Si₀.₅Ge₀.₅(100)-(2×1) fully H-terminated on the dimers, with 0.8 Cl per nm² on former H sites, recoil ejection of SiCl from the surface, kick along the outward normal to the group SiCl as a whole, which has 3 Si-Ge bonds to the surface and whose Si lies 1.94 Å below the highest atom, 1.22 nm² cell at 0 K by r²SCAN molecular dynamics (remark: not checked against measurements) → estimated outward kinetic energy of the ejected SiCl after a recoil of 8.045 eV 0.17 eV, estimated outward kinetic energy of the ejected SiCl after a recoil of 8.487 eV 0.85 eV